First-principles data

## BN, 2D slab
DFT-LDA results
mean in-plane stiffness (2D Young's modulus): 282.4 N/m

## ZrSiO4 (I-4m2), (100) surface, 3.7 Å film
HSE06@PBE results
ionization energy: 8.59 eV

## Ga₃P₂Sb (P3m1, no. 156), (112̄0)-oriented surface, film thickness 4.0 Å
DFT-LDA results
ionization energy: 5.45 eV

## potassium magnesium arsenide KMgAs (P6₃mc, no. 186), (112̄0)-oriented surface, film thickness 6.7 Å
HSE06@PBE results
electron affinity χ: 2.84 eV

## ordered Sc₀.₅In₀.₅N (R3̄m, no. 166), (112̄0)-oriented surface, film thickness 8.1 Å
PET-OMAD-S (machine-learned potential) results
surface energy: 2.17 J/m2

## monoclinic InSe
r2SCAN meta-GGA results
remark: doubtful
electron effective mass m*: 0.22 m_0
experiment: InSe (phase not stated): electron mass 0.143 m_e

## scandium indium gallium nitride Sc₂InGaN₄ (Pmm2, no. 25)
mBJ results
electron effective mass m*: 0.87 m_0

## tantalum molybdenum selenide TaMoSe₄ (C2/m, no. 12)
DFT-LDA results
remark: doubtful: it includes the strain energy of another functional's geometry
enthalpy of formation: -0.74 eV per atom

## Al₇GaTe₃Se₃S₂ (Pm, no. 6)
PET-OMAD-S+D3(BJ) (machine-learned potential) results
average volume per atom: 24.5 Å³ per atom

## rhombohedral WS₂, 2D slab, 3L
HSE06@PBE results
remark: doubtful
electron affinity χ: 3.64 eV

## hcp Y (P6₃/mmc, no. 194), (0001)-oriented surface, film thickness 11.1 Å
DFT-LDA results
density of states within about 0.2 eV of the Fermi energy: 2.223 states/eV per atom

## cadmium tin phosphide CdSnP₂ (R3m, no. 160)
MACE-MPA-0 (machine-learned potential) results
average volume per atom: 26.5 Å³ per atom

## Hf₃Rh₃Si₂Ge (P3, no. 143), substitutional Ga on the Si site (Ga_Si) (next to 3 Hf and 6 Rh), 1 out of 6
DFT (PBEsol) results
density of states within about 0.4 eV of the Fermi energy: 0.560 states/eV per atom

## ordered Hf₀.₇₅Ti₀.₂₅O₂ (I4̄2m, no. 121)
DFT (PBEsol) results
ρ_calc: 9.237 g/cm^3
average nearest-neighbor distance ⟨d_NN⟩: 1.970 angstrom
a: 4.985 angstrom
unit-cell parameter c: 10.29 angstrom
average distance from Hf to its 4 nearest neighbors: 2.078 angstrom

## Sr₄Ti₂TaNbO₁₂ (I4/mmm, no. 139)
MACE-MPA-0 (machine-learned potential) results
modulus of rigidity (Hill average): 89.81 GPa
VRH-averaged elastic modulus E: 229.4 GPa
highest Γ-point phonon frequency of the simulation cell: 764.7 1/cm

## InGa3Te2SeS, sheet
DFT (PBEsol) results
remark: doubtful
ionization energy: 5.36 eV

## GeTeSe, 2D slab
DFT (PBEsol) results
calculated band gap: 0.00 eV

## SiC (P6̄m2, no. 187), 2D slab, 1 ML
DFT-LDA results
electron affinity χ: 2.75 eV
experiment: SiC (phase not stated): electron affinity 4 eV

## ordered ZnS₀.₅Se₀.₅ (P4̄m2, no. 115), neutral Cu interstitial defect (Cuᵢ), 32-atom supercell, elemental reference states
SevenNet-l3i5 (machine-learned potential) results
defect formation enthalpy ΔH_f: 1.22 eV

## BiSbSe₂Te (R3m, no. 160), 2D slab, 3L
PBE+D3(BJ) results
cleaving energy: 0.43 J/m2

## ordered W₀.₅Mo₀.₅S₂ (C2/m, no. 12), 2D slab, 2L
vdW-DF-cx results
cleaving energy: 0.46 J/m2

## GeSb₂SeTe₃ (R3m, no. 160), 2D slab, 2L
rev-vdW-DF2 results
remark: doubtful
E_vac − E_F: 4.33 eV

## scandium tantalum germanide Sc₅Ta₅Ge₆ (Pm, no. 6), neutral Ge vacancy (V_Ge) (site 1 of 6), 32-atom supercell, elemental reference states
DFT (PBE) results
defect formation enthalpy ΔH_f: 3.35 eV

## BaZnAsF (P4/nmm, no. 129), substitutional Te on the As site (Te_As), doped with 12.5% tellurium
r2SCAN meta-GGA results
calculated width of the largest electronic gap close to E_F: 0.460 eV
calculated gap between the highest occupied and lowest unoccupied levels: 0.000 eV

## ordered Al₀.₇₅In₀.₂₅N (P4̄3m, no. 215)
DFT (PBEsol) results
polycrystalline transverse sound velocity: 4.608 km/s
elastic Debye temperature θ_D: 675.3 K

## magnesium manganese oxide Mg₃Mn₂O₅ (C2/m, no. 12), neutral O vacancy (V_O) (next to 2 Mg and 4 Mn), cell size N_atoms = 30
DFT (PBEsol) results
remark: not the ground state
calculated gap between the highest occupied and lowest unoccupied levels: 0.000 eV

## ordered Zr₀.₅Ti₀.₅N (R3̄m, no. 166), (101̄0)-oriented surface, film thickness 5.4 Å
DFT (PBE) results
average nearest-neighbor distance ⟨d_NN⟩: 1.996 angstrom
geometric slab thickness excluding atomic radii: 4.241 angstrom
shortest interatomic distance: 1.921 angstrom

## zinc blende AlP, (110)-oriented surface, film thickness 3.9 Å
r²SCAN+D3(BJ) results
remark: doubtful: it includes the strain energy of another functional's geometry
surface energy: 0.96 J/m2

## Fe₃Ni₂ intermetallic (I4/mmm, no. 139), (110)-oriented surface, film thickness 3.5 Å
r2SCAN meta-GGA results
E_vac − E_F: 4.46 eV

## Fe₉Co₇ intermetallic (Pm3̄m, no. 221)
r2SCAN meta-GGA results
density of states within about 0.4 eV of the Fermi energy: 0.307 states/eV per atom
spin polarization around the Fermi energy: -17.07 %
largest on-site spin moment: 2.979 Bohr magnetons

## LiPd₂Sn intermetallic (Fm3̄m, no. 225), (110)-oriented surface, film thickness 8.9 Å
DFT (PBEsol) results
density of states within about 0.2 eV of the Fermi energy: 0.397 states/eV per atom

## ordered Zr₀.₂₅Ti₀.₇₅O₂ (C222, no. 21), neutral O vacancy (V_O) (site 1 of 3), 36-atom supercell, elemental reference states
r2SCAN meta-GGA results
remark: doubtful: it includes the strain energy of another functional's geometry
defect formation enthalpy ΔH_f: 5.03 eV